With r²SCAN, we obtain for a self-trapped electron in Ba₂Ti₄O₉F₂ (space group C2/m) a hopping barrier of 0.05 eV.